{"formula": "Ti3Au5", "sg": "P4/mmm", "case": "+2.25% shear strain between [001] and [100]", "xc": "PBEsol+DMFT", "maximum dynamically screened moment of a d shell in the paramagnetic state [μ_B]": 0.422, "largest instantaneous d-shell magnetic moment [μ_B]": 1.699, "quasiparticle mass enhancement": 1.411}
{"formula": "ordered CuBS1.5Se0.5", "sg": "#7", "xc": "DFT-HSE06", "mean atomic volume [Å3/atom]": 14.8}
{"formula": "Hf2VS6", "sg": "#148", "xc": "rev-vdW-DF2", "E_form [eV atom⁻¹]": -1.43}
{"formula": "TiCu2", "sg": "Cmcm", "case": "-0.75% uniaxial strain along [001]", "xc": "SevenNet-0 (machine-learned potential)", "total energy per atom referenced to zero strain [meV atom⁻¹]": 0.207, "uniaxial stress (tension positive) [GPa]": -0.665}
{"formula": "Li2CdSTe", "sg": "#156", "xc": "DFT-r2SCAN", "electron effective mass m* [m_0]": 0.20}
{"formula": "K2HgSe2", "sg": "C2/m", "xc": "PBEsol+D3", "remark": "doubtful: it includes the strain energy of another functional's geometry", "E_form [eV atom⁻¹]": -0.81}
{"formula": "C2H6Hg2O6Te2", "sg": "#15", "case": "at 6 GPa", "xc": "r2SCAN+D4", "directionally averaged hole effective mass (harmonic mean) [m_0]": 1.230}
{"formula": "ordered CoPSe0.75S0.25", "sg": "#146", "xc": "DFT-PBEsol", "E_form [eV atom⁻¹]": -0.58}
{"formula": "Nb5S2", "sg": "#139", "xc": "r2SCAN+D3(BJ)", "lowest q = 0 optical phonon frequency ν_opt (minus sign if imaginary) [1/cm]": 38.70}
{"formula": "MoPd4Ag", "sg": "#47", "xc": "PET-OMAD-S (machine-learned potential)", "mean atomic volume [Å3/atom]": 14.9}
{"formula": "MgCu2GeSe4", "sg": "I-42m", "xc": "PET-MAD-S 1.6 (machine-learned potential)", "E_form [eV atom⁻¹]": -0.58}
{"formula": "CrMo3C2N2", "sg": "#156", "xc": "DFT-PBEsol", "remark": "without LO-TO splitting", "maximum zone-center phonon frequency (no LO-TO splitting) [1/cm]": 721}